At the r2SCAN with HSE06 band edges level, a F_S center in Cu2ZnSiTeS3 (Cm) (site 2a at 0.86 0 0.71, in the growth that favours it most) shows a ΔEf(q = +1) with the Fermi energy at the VBM of 0.70 eV and a ΔEf(q = -1) with the Fermi energy at the VBM of 2.99 eV.

According to r2SCAN, a (100)-oriented surface of LaIrO3 (Pnma) (terminated by 2 O, with La beneath) has an E_surf of 1.50 J/m2.

According to r2SCAN, a neutral Ga vacancy in LaYPd2Ga2 (P-3m1) (Ga-rich) has an E_form of 1.61 eV.

At the RPA+ on r2SCAN's orbitals level, B interstitial migration in diamond-cubic carbon (q = -1, unpaired electrons: 2) (remark: The program warned of lost_moment) shows an Em (3D) of 4.05 eV.

According to r2SCAN+rVV10 with HSE06 band edges, a Sb_Sn center in ilmenite-type TiSnO3 (R-3) (remark: further charges may be stable) has an unpaired electron count at charge +1 of 0.00 and an unpaired electron count at charge 0 of 1.

According to r2SCAN with HSE06 band edges, a V_N center in ordered Ga0.75Al0.25N (P-43m) has a (+2/+3) CTL above the VBM of 0.42 eV, a (+2/+3) CTL below the CBM of 3.21 eV, a (+1/+2) CTL above the VBM of 0.54 eV, a (+1/+2) CTL below the CBM of 3.09 eV, a (0/+1) CTL above the VBM of 3.20 eV and a (0/+1) CTL below the CBM of 0.43 eV.

At the r2SCAN+rVV10 with HSE06 band edges level, a Si_Ga center in ordered Ga0.5Al0.5Sb (R3m) (in the growth that favours it most) shows a ΔEf(q = +1) with the Fermi energy at the VBM of 0.23 eV, a ΔEf(q = 0) with the Fermi energy at the VBM of 1.27 eV and a ΔEf(q = -1) with the Fermi energy at the VBM of 2.81 eV.

At the r2SCAN level, a randomly substituted solid solution of NbxV1−xSi2 (x = 0.222) (P6222) shows a volume per atom of 13.0 Å^3/atom.

According to r2SCAN, a neutral V_Cu center in BaCu2Sb2 (I4/mmm) (site 8g at 0 0.5 0.08, Cu-rich) has a variation of the total magnetic moment of 0.0 Bohr magnetons.

According to r2SCAN, a (100)-oriented surface of YB2C2 (P4/mbm) (Y-terminated, with B beneath) has a work function φ of 2.72 eV.

According to r2SCAN with HSE06 band edges, a Zn_Li center in antifluorite lithium oxide has a (0/+1) CTL above the VBM of 5.57 eV, a (0/+1) CTL below the CBM of 1.09 eV, a (−1/0) CTL above the VBM of 5.92 eV and a (−1/0) CTL below the CBM of 0.73 eV.

At the r2SCAN+rVV10 level, a (101)-oriented surface of C2H3CuN4S (P21/c) (terminated by H (out of NH), with H (out of NH), C (out of CHS), HS (out of CHS), N (out of NH), CuCN, N, N (out of NH) and NH beneath) shows an E_surf of 0.22 J/m2.

According to HSE06, a randomly substituted solid solution of Y1.5Sc4.5WO12 (R-3) has a bandgap calculated with spin–orbit coupling (SOC) of 4.62 eV, a calculated Eg^dir of 4.85 eV and a calculated band gap bowing parameter of -0.15 eV.

According to r2SCAN, the (112) surface of ThPt2Ge2 (P4/nmm) (ending in PtGe over Th2Pt2Ge2) has an outward displacement of the outermost Ge atoms relative to the slab centre of -0.01 Å and an outward displacement of the outermost Pt atoms relative to the slab centre of -0.40 Å.

At the r2SCAN level, a (10-11)-oriented surface of Sr7Hf(BO3)6 (R-3) (O-terminated, with B beneath, from the bulk band edges) shows a CBM depth below vacuum of 1.48 eV.

At the r2SCAN+rVV10 level, a randomly substituted solid solution of MgxZn1−xSe (x = 0.889) (F-43m) shows a mixing energy per atom (ΔE_mix) of 5.3 meV atom⁻¹, an enthalpic interaction parameter of 0.107 eV per shared site, a volumetric mass density of 3.50 g/cm^3 and an excess volume relative to Vegard's law of 0.0 %.

According to r2SCAN with HSE06 band edges, an O_i center in MgPd2PtO6 (Cmmm) (in equilibrium with the phases into which the crystal would decompose) (remark: further charges may be stable) has a defect formation energy with EF halfway between the VBM and CBM of 1.91 eV.

At the HSE06 level, Pd migration by the interstitial mechanism in Si (diamond-cubic, charge 0) shows an Em (3D) of 0.15 eV.

At the DD-RSH-CAM level, an Al_Mg center in SrMg3TiN4 (I41/a) (site 16f at 0.02 0.41 0.06) shows a (0/+1) CTL above the VBM of 3.63 eV, a (0/+1) CTL below the CBM of 0.44 eV, a (−1/0) CTL above the VBM of 3.84 eV and a (−1/0) CTL below the CBM of 0.23 eV.

At the HSE06 level, a V_La center in lanthanum borogermanate stillwellite (P31) (remark: further charges may be stable) shows a (−1/+1) CTL above the VBM of 1.42 eV, a (−1/+1) CTL below the CBM of 4.67 eV, a (−3/−1) CTL above the VBM of 1.93 eV and a (−3/−1) CTL below the CBM of 4.16 eV.

According to r2SCAN with HSE06 band edges, a Mg_Zn center in ordered Mg0.125Zn0.875O (Cm) (site 2a at 0.58 0 0.67, in the growth that favours it most) has a defect formation energy with EF halfway between the VBM and CBM of 0.11 eV.

According to r2SCAN with HSE06 band edges, a Cd_Rb center in Rb2Cd(SeO3)2 (R-3m) has a spectral width of the emission at room temperature (h⁺ capture, initial q = 0) of 0.63 eV.

At the r2SCAN level, a (100)-oriented surface of SrSeO3 (strontium selenite) (Pnma) (O-terminated, with Se beneath, from the bulk band edges) shows a CBM depth below vacuum of 1.48 eV.

According to HSE06, the Al_Ga–N_O complex in β-gallium oxide (remark: Al_Ga–N_O(+5) may not be converged; Al_Ga–N_O(+4) has rearranged away from the named sites; the host may rearrange around Al_Ga–N_O(+4); the host may rearrange around Al_Ga–N_O(+5)) has a (+4/+5) CTL above the VBM of 0.61 eV and a (+4/+5) CTL below the CBM of 3.57 eV.

According to HSE06, a F_i center in tetragonal magnesium fluoride has a ZPL of the conduction-band-to-defect transition (initial charge state 0) of 6.37 eV, a reorganization energy for electron capture by the q = 0 defect of 3.23 eV, a peak emission energy Eem for electron capture at charge 0 (if radiative) of 3.14 eV and a free-to-bound emission linewidth at room temperature (electron capture in charge state 0) of 1.22 eV.

According to r2SCAN+U, a neutral V_O center in Fe2(HPO3)3 (iron(III) phosphite) (P63/m) (site 12i at 0.16 0.73 0.58, O-rich) has an E_form of 3.90 eV.

According to r2SCAN with HSE06 band edges, Fe on Sn's site in TiSnO4 (Cm) (site 2a at 0.68 0 0.65) (remark: further charges may be stable) has an unpaired electron count at charge +1 of 3, an unpaired electron count at charge 0 of 4, an unpaired electron count at charge -1 of 5 and an unpaired electron count at charge -2 of 4.

At the HSE06 level, a S_As center in InAsS3 (Cmc21) shows a (−1/+1) CTL above the VBM of 0.54 eV and a (−1/+1) CTL below the CBM of 0.96 eV.

According to r2SCAN+rVV10 with HSE06 band edges, interstitial H in Ag2HgSnSe4 (Pmn21) (in the growth that favours it most) has a defect formation energy with EF halfway between the VBM and CBM of 0.96 eV.

At the HSE06 level, the (001) surface of monoclinic ScOF (P21/c) (ending in O over F, from the bulk band edges) shows a CBM depth below vacuum of 2.42 eV.

At the HSE06 level, GaSeCl (Pmn21) shows a calculated electronic band gap of a single layer of 4.01 eV.

According to r2SCAN+rVV10 with HSE06 band edges, a Li_Mg center in Bi2MgSe4 (R-3m) (in the growth that favours it most) has a ΔEf(q = 0) with the Fermi energy at the VBM of 0.25 eV and a ΔEf(q = -1) with the Fermi energy at the VBM of 0.26 eV.